{"formula": "Cu₂CoI₄", "sg": "Fmm2, no. 42", "case": "+2.25% biaxial strain in the (001) plane", "xc": "DFT (r2SCAN)", "lattice parameter along the a axis [Å]": 8.748, "b lattice parameter [Å]": 8.752, "lattice parameter c [Å]": 11.48, "D_calc [g/cm^3]": 5.242, "mean NN distance [Å]": 2.599, "shortest Cu–neighbor distance in the first coordination shell [Å]": 2.618}